Simulation summary

ordered SnSe0.5S1.5 in C2 by TASK => calculated band gap 2.85 eV
Ta2O5 (tantalum pentoxide) in Cmmm, (001) biaxial strain, ε = +1% by B3PW91 => calculated band gap 3.84 eV [experimental value: unstrained Ta2O5 (phase not stated): band gap 4.2 eV (300 K)]
K2AcLaSe4 in P2/m by DSH => calculated band gap 3.89 eV
Tl2ThSnS4 in P2/m by PBEsol => calculated band gap 0.78 eV
Na3SbSe4 (sodium selenoantimonate) in I-42m by r2SCAN => calculated band gap 1.89 eV
CdGeAsP in I212121 by HISS => calculated band gap 1.58 eV
In5PBi2Sb2 in R3m, using the Ga5PBi2Sb2 cell parameters by r2SCAN+rVV10+SOC => calculated band gap 0.00 eV
Ba2TeSe2S in P1 by r2SCAN (remark: doubtful: the k-mesh, or the interpolation on it, may be too coarse) => calculated band gap 0.37 eV